DFT results

Calculations on AgHg2GaS4 (P42/n) with r2SCAN yield a ΔEf of -0.37 eV atom⁻¹.
With r2SCAN, we obtain for W3Ir3C2 (P-6m2) a ΔEf of -0.08 eV atom⁻¹.
With r2SCAN, we obtain for MoFeP (Pnma) a ΔEf of -0.46 eV atom⁻¹.
Calculations on Hf2B3 (Cmcm) with r2SCAN yield a ΔEf of -0.96 eV atom⁻¹.